First-principles data

* PdAl2 (Fm-3m): isotropic Eliashberg theory in PBEsol isotropic Migdal–Eliashberg critical temperature 0.2 K
* Li<sub>2</sub>Cu<sub>3</sub>Be (R-3m): isotropic Eliashberg theory in PBEsol isotropic Migdal–Eliashberg critical temperature 0.0 K
* ordered LuSe<sub>0.75</sub>S<sub>0.25</sub> (R-3m): isotropic Eliashberg theory in r2SCAN isotropic Migdal–Eliashberg critical temperature 1.9 K
* NaLaCu<sub>2</sub>Sb<sub>2</sub> (P-6m2): isotropic Eliashberg theory in PBEsol isotropic Migdal–Eliashberg critical temperature 0.0 K
* Ra<sub>3</sub>Ba (Pm-3m): isotropic Eliashberg theory in PBEsol isotropic Migdal–Eliashberg critical temperature 0.0 K
* Ta<sub>2</sub>V<sub>3</sub>Os (R-3m): isotropic Eliashberg theory in PBEsol isotropic Migdal–Eliashberg critical temperature 0.3 K
* NbW<sub>2</sub>B<sub>4</sub> (Immm): isotropic Eliashberg theory in PBEsol isotropic Migdal–Eliashberg critical temperature 3.1 K
* Na2PtH3 (P42/mmc): isotropic Eliashberg theory in PBEsol isotropic Migdal–Eliashberg critical temperature 0.0 K
* TiAl (Cmcm): isotropic Eliashberg theory in PBEsol isotropic Migdal–Eliashberg critical temperature 2.4 K
* La<sub>6</sub>PbBi (Fm-3m): isotropic Eliashberg theory in PBEsol isotropic Migdal–Eliashberg critical temperature 5.4 K
* Mo<sub>3</sub>Re (R-3m): isotropic Eliashberg theory in PBEsol isotropic Migdal–Eliashberg critical temperature 12.5 K; vs experiment: Mo3Re (phase not stated): superconducting temperature 10 K
* ScZn<sub>2</sub> (P6<sub>3</sub>/mmc): isotropic Eliashberg theory in PBEsol isotropic Migdal–Eliashberg critical temperature 1.3 K
* fluorite-type AuGa<sub>2</sub>: isotropic Eliashberg theory in PBEsol isotropic Migdal–Eliashberg critical temperature 0.8 K; vs experiment: superconducting temperature 1.81 K (fluorite, polycrystal, transition midpoint, nominal composition, probably slightly Ga-rich, minor second phase, ac magnetic susceptibility)
* Nb<sub>4</sub>CuBe (P4/mcc): isotropic Eliashberg theory in r2SCAN isotropic Migdal–Eliashberg critical temperature 2.3 K
* YBeSi (P6<sub>3</sub>/mmc): isotropic Eliashberg theory in PBEsol isotropic Migdal–Eliashberg critical temperature 0.0 K
* ReO2I2 (I4/mmm): isotropic Eliashberg theory in PBEsol isotropic Migdal–Eliashberg critical temperature 4.0 K
* BaAu (Pm-3m): isotropic Eliashberg theory in PBEsol isotropic Migdal–Eliashberg critical temperature 0.6 K
* LiRu2B2 (P4/mbm): isotropic Eliashberg theory in PBEsol isotropic Migdal–Eliashberg critical temperature 1.3 K
* Ag<sub>4</sub>AlO<sub>2</sub> (R-3m): isotropic Eliashberg theory in PBEsol isotropic Migdal–Eliashberg critical temperature 0.0 K
* Lu2PdPt (Fm-3m): isotropic Eliashberg theory in PBEsol isotropic Migdal–Eliashberg critical temperature 0.0 K
* Pd2CdGa (P4/mmm): isotropic Eliashberg theory in PBEsol isotropic Migdal–Eliashberg critical temperature 0.0 K
* TiZnAl (Cmmm): isotropic Eliashberg theory in PBEsol isotropic Migdal–Eliashberg critical temperature 0.0 K
* AcH<sub>2</sub> (actinium dihydride) (Fm-3m): isotropic Eliashberg theory in PBEsol isotropic Migdal–Eliashberg critical temperature 0.0 K
* Cu<sub>3</sub>TiSe<sub>4</sub> (P-43m): isotropic Eliashberg theory in PBEsol isotropic Migdal–Eliashberg critical temperature 0.8 K
* NaCaPt2P2 (Imm2): isotropic Eliashberg theory in PBEsol isotropic Migdal–Eliashberg critical temperature 5.1 K
* AgCdSb (F-43m): isotropic Eliashberg theory in PBEsol isotropic Migdal–Eliashberg critical temperature 1.1 K
* Hf<sub>3</sub>W<sub>2</sub>ReGe<sub>3</sub> (Amm2): isotropic Eliashberg theory in r2SCAN isotropic Migdal–Eliashberg critical temperature 9.3 K
* TaRuRh2 (P4/mmm): isotropic Eliashberg theory in PBEsol isotropic Migdal–Eliashberg critical temperature 0.5 K
* Lu<sub>3</sub>ScBi<sub>4</sub> (Pm-3m): isotropic Eliashberg theory in PBEsol isotropic Migdal–Eliashberg critical temperature 0.0 K
* ScTiN<sub>2</sub> (I4<sub>1</sub>/amd): isotropic Eliashberg theory in PBEsol isotropic Migdal–Eliashberg critical temperature 3.3 K
* Nb<sub>4</sub>BAs<sub>3</sub> (R3m): isotropic Eliashberg theory in PBEsol isotropic Migdal–Eliashberg critical temperature 0.0 K
* BaLaCu<sub>2</sub>Sb<sub>2</sub> (P-3m1): isotropic Eliashberg theory in PBEsol isotropic Migdal–Eliashberg critical temperature 0.1 K